Simulation summary

crystal	system	method	remark	result
O vacancy with added H near the interface of amorphous SiO2 on monolayer MoS2	1.8 Å deep in a-SiO2, measured from interface 1	r2SCAN+rVV10	one site in one model; this method missed its lab check	Si-H bond length (charge state +1) 1.471 Å; harmonic Si-H stretch wavenumber (charge state +1) 2282 cm-1; anharmonic Si-H stretch wavenumber (charge state +1) 2216 cm-1; harmonic Si-D stretch wavenumber (charge state +1) 1642 cm-1; anharmonic Si-D stretch wavenumber (charge state +1) 1608 cm-1
O-vacancy–2H complex near the interface of a Si4O5N2 overlayer on Si(001)	4.7 Å deep in a-Si4O5N2, measured from interface 1	r2SCAN	one site in one model; its depth differs with its charge; this method missed its lab check	Si-H bond length (charge state 0) 1.467 Å; harmonic Si-H stretch wavenumber (charge state 0) 2306 cm-1; anharmonic Si-H stretch wavenumber (charge state 0) 2243 cm-1; harmonic Si-D stretch wavenumber (charge state 0) 1659 cm-1; anharmonic Si-D stretch wavenumber (charge state 0) 1626 cm-1
N vacancy plus H close to the interface between Si3N4 and a polar face of GaN	amorphous Si3N4 on GaN(0001) (Ga face), interface no. 1, 3.4 Å from the interface into the Si3N4	r2SCAN	one site in one model; the defect moves or rebonds away from this site; this method missed its lab check	Si-H bond length (charge state 0) 1.463 Å; harmonic Si-H stretch wavenumber (charge state 0) 2308 cm-1; anharmonic Si-H stretch wavenumber (charge state 0) 2239 cm-1; harmonic Si-D stretch wavenumber (charge state 0) 1661 cm-1; anharmonic Si-D stretch wavenumber (charge state 0) 1625 cm-1